Computed values

Task: estimate the r2SCAN+rVV10 result for the tetragonal zirconia-structured ZrO$_2$(101)/Sb(0001) interface (remark: this method failed a lab check: a work of adhesion's change between two substrates).
Answer: ideal work of separation 0.32 J/m^2, work of adhesion (limited to the metal's work of cohesion) 0.32 J/m^2 and wetting angle θ 86 deg

Task: estimate the r2SCAN+rVV10 result for a TiO$_2$(112) [I4$_1$/amd]/Sb$_2$S$_3$(100) [Pnma] stack.
Answer: ideal work of separation 0.24 J/m^2, shortest interatomic distance across the interface 2.52 Å and interfacial dipole 0.38 eV

Q: What does HSE06 with spin–orbit coupling give for the GaAs$_{1-x}$P$_x$ (x = 0.9375)/Al$_{0.125}$Ga$_{0.875}$As$_{0.4375}$P$_{0.5625}$ heterojunction on a (001) AlP substrate?
A: The CBO (Al$_{0.125}$Ga$_{0.875}$As$_{0.4375}$P$_{0.5625}$ relative to GaAs$_{0.0625}$P$_{0.9375}$) is -0.025 eV, the VBO (GaAs$_{0.0625}$P$_{0.9375}$ relative to Al$_{0.125}$Ga$_{0.875}$As$_{0.4375}$P$_{0.5625}$) is -0.201 eV, the theoretical bandgap of GaAs$_{0.0625}$P$_{0.9375}$ is 2.148 eV and the theoretical bandgap of Al$_{0.125}$Ga$_{0.875}$As$_{0.4375}$P$_{0.5625}$ is 1.922 eV.

Task: estimate the a dielectric-dependent hybrid with spin–orbit coupling result for Sr0.5Ca0.5Zr0.5Sn0.5O3/KNbO3 on Ba0.5Ca0.5SnO3(001) (remark: this method failed a lab check: barrier for electrons).
Answer: CBO (KNbO$_3$ relative to Sr$_{0.5}$Ca$_{0.5}$Zr$_{0.5}$Sn$_{0.5}$O$_3$) -2.978 eV

Task: estimate the r2SCAN+rVV10 with HSE06 band edges result for CdAs$_2$(100) [I4$_1$22] with a WTe$_2$(001) [Pmn2$_1$] overlayer (remark: this method failed a lab check: a barrier's change between two metals on one substrate).
Answer: electron Schottky barrier 0.85 eV and hole Schottky barrier 0.06 eV

Task: estimate the DFT-r2SCAN result for HfNi$_2$Si$_2$/ZnO(0001).
Answer: interface energy -1.47 J/m^2

Q: What does r2SCAN+rVV10 give for a ZnSe(111)A [F$\bar{4}$3m]/PbTi$_3$O$_7$(001) [P2$_1$/m] stack?
A: The ideal work of separation is 0.82 J/m^2, the shortest interatomic distance across the interface is 1.99 Å and the interfacial dipole is -0.35 eV.

Task: estimate the r2SCAN+rVV10 result for a Cu$_2$ZnSnS$_4$(100) [I$\bar{4}$]/ZnO(11$\bar{2}$0) [P6$_3$mc] stack.
Answer: ideal work of separation 0.70 J/m^2, shortest interatomic distance across the interface 1.74 Å and interfacial dipole 0.36 eV

Q: What does r2SCAN+rVV10 give for monolayer GaTe on Pd(111)?
A: The unrelaxed work of separation W$_{sep}$ is 1.451 J/m^2, the equilibrium interlayer distance d$_{eq}$ is 2.352 Å, the work function Φ of the contact is 5.371 eV and the vacuum level with the sheet relative to that without it is -0.899 eV.

Q: What does r2SCAN+rVV10 give for the anatase-structured TiO$_2$(001)/Pt(111) interface?
A: The interlayer distance at the interface is 2.08 Å.

Q: What does r2SCAN+rVV10 give for a vertical phosphorene/SnSe$_2$ heterostructure of monolayers (remark: unreliable, as it has next to no gap)?
A: The interlayer adhesion energy is 16.20 meV/Å², the van der Waals gap is 3.426 Å and the interfacial dipole is -0.107 eV.

Q: What does r2SCAN with hybrid band edges give for amorphous Be0.8Al0.2O1.1 on InGaAs2 (remark: a learned potential made the glass; this method failed its lab check)?
A: The electron tunneling barrier is 3.796 eV and the hole tunneling barrier is 3.685 eV.

Q: What does r2SCAN+rVV10 give for Pca21 ZrO2(110) on C2/m SrBi2O4(100)?
A: The ideal work of separation is 0.77 J/m^2, the shortest interatomic distance across the interface is 2.16 Å and the interfacial dipole is 1.29 eV.

Task: estimate the DFT-r2SCAN result for the crystalline TaTiN$_2$/a-ZrO$_2$ interface (remark: a learned potential made the glass).
Answer: work function of the separated electrode 2.879 eV and unrelaxed work of separation 2.390 J/m^2

Task: estimate the r2SCAN+rVV10 result for a Bi$_2$Te$_3$(0001) [R$\bar{3}$m]/LaAlO$_3$(01$\bar{1}$2) [R$\bar{3}$c] stack.
Answer: shortest interatomic distance across the interface 2.05 Å

Task: estimate the r2SCAN+rVV10 with HSE06 band edges result for Ge(100) [Fd$\bar{3}$m] with a Co$_2$B(101) [I4/mcm] overlayer (remark: this method failed a lab check: a barrier's change between two metals on one substrate).
Answer: electron Schottky barrier 0.59 eV and hole Schottky barrier 0.08 eV

Task: estimate the r2SCAN+rVV10 result for a Mo$_2$N(001) [I4$_1$/amd]/Zr$_2$Ni(101) [I4/mcm] stack.
Answer: ideal work of separation 3.50 J/m^2, shortest interatomic distance across the interface 2.18 Å and contact potential difference Φ(Mo$_2$N) − Φ(Zr$_2$Ni) 0.28 eV

Task: estimate the HSE06 with spin–orbit coupling result for the In$_{0.4375}$Ga$_{0.5625}$As$_{0.4375}$Sb$_{0.5625}$/InAs heterojunction on a (001) GaSb substrate.
Answer: CBO (InAs relative to In$_{0.4375}$Ga$_{0.5625}$As$_{0.4375}$Sb$_{0.5625}$) -0.400 eV, VBO (In$_{0.4375}$Ga$_{0.5625}$As$_{0.4375}$Sb$_{0.5625}$ relative to InAs) 0.379 eV, theoretical bandgap of In$_{0.4375}$Ga$_{0.5625}$As$_{0.4375}$Sb$_{0.5625}$ 0.284 eV and theoretical bandgap of InAs 0.263 eV

Q: What does r2SCAN+rVV10 with HSE06 band edges give for Fm-3m Rb2Te(111) on R-3c Ga2O3(0001)?
A: The VBO (Rb$_2$Te relative to Ga$_2$O$_3$) is 3.61 eV and the CBO (Rb$_2$Te relative to Ga$_2$O$_3$) is 1.50 eV.

Task: estimate the r2SCAN+rVV10 result for C2/m CuNbO3(110) on F-43m ErAuSn(100).
Answer: ideal work of separation 1.46 J/m^2, shortest interatomic distance across the interface 2.11 Å and interfacial dipole 1.25 eV

Task: estimate the r2SCAN with HSE06 band edges result for crystalline Ti3TaN4 on amorphous HfO2 with 2 O/nm² between them (remark: a learned potential made the glass; doubtful).
Answer: hole Schottky barrier 3.905 eV

Q: What does a dielectric-dependent hybrid with spin–orbit coupling give for the Sr$_x$Pb$_{1-x}$ZrO$_3$ (x = 0.5)/SrHfO$_3$ heterojunction on a (001) LaScO$_3$ substrate?
A: The VBO (Sr$_{0.5}$Pb$_{0.5}$ZrO$_3$ relative to SrHfO$_3$) is 1.333 eV, the theoretical bandgap of Sr$_{0.5}$Pb$_{0.5}$ZrO$_3$ is 4.166 eV and the theoretical bandgap of SrHfO$_3$ is 6.402 eV.

Q: What does r2SCAN+rVV10 give for a Bi$_2$Ru$_2$O$_7$(100) [Fd$\bar{3}$m]/SrTe(100) [Fm$\bar{3}$m] stack (remark: this method failed a lab check: work of separation)?
A: The ideal work of separation is 0.67 J/m^2.

Task: estimate the r2SCAN with hybrid band edges result for the 4H-SiC/a-Zr$_{0.6}$Ta$_{0.4}$O$_{2.2}$ interface (remark: a learned potential made the glass).
Answer: hole tunneling barrier 2.021 eV

Task: estimate the r2SCAN+rVV10 result for a HfSiS(001) [P4/nmm]/Cu$_2$HgSiTe$_4$(103) [I$\bar{4}$2m] stack.
Answer: shortest interatomic distance across the interface 2.26 Å and interfacial dipole -0.01 eV

Task: estimate the r2SCAN+rVV10 result for a TaN(10$\bar{1}$0) [P$\bar{6}$m2]/Zn$_2$SiO$_4$(11$\bar{2}$0) [R$\bar{3}$] stack (remark: this method failed a lab check: work of separation).
Answer: ideal work of separation 1.11 J/m^2

Q: What does DFT-HSE06 give for Zn-for-Ga substitution at the Pt/GaAs interface, Pt(001) on GaAs(001) (1.56 x 10^14 cm^-2) (remark: an idealized interface; the same calculation in r2SCAN failed its lab check on Si and Ge)?
A: The energy at the Ga site in bulk GaAs relative to the main interface site is 0.62 eV and the energy relative to the main interface site (Ga site, third atomic layer of GaAs) is 0.00 eV.

Task: estimate the r2SCAN+rVV10 result for P4/mmm TaRu(101) on Pnma CaSc2O4(001).
Answer: shortest interatomic distance across the interface 2.11 Å and interfacial dipole 2.49 eV

Task: estimate the r2SCAN+rVV10 result for a Cu$_3$NbSe$_4$(110) [P$\bar{4}$3m]/Rb$_2$O(110) [Fm$\bar{3}$m] stack.
Answer: ideal work of separation 1.34 J/m^2, shortest interatomic distance across the interface 1.79 Å and interfacial dipole 0.97 eV

Q: What does DFT-r2SCAN give for the 4H-SiC/a-Zr$_{0.6}$Nb$_{0.4}$O$_{2.2}$ interface (remark: a learned potential made the glass)?
A: The ρ (insulator) is 4.490 g/cm3 and the gate dielectric optical permittivity ε$_{opt}$ is 4.114.

Task: estimate the r2SCAN+rVV10 result for Pnma SrNbO3(010) on Fm-3m BaO(100) (remark: this method failed a lab check: work of separation).
Answer: ideal work of separation 2.83 J/m^2

Q: What does r2SCAN+rVV10 with HSE06 band edges give for MgBe$_2$N$_2$(0001) [P$\bar{3}$m1] on ZnO(11$\bar{2}$0) [P6$_3$mc]?
A: The VBO (MgBe$_2$N$_2$ relative to ZnO) is 1.60 eV and the CBO (MgBe$_2$N$_2$ relative to ZnO) is 4.51 eV.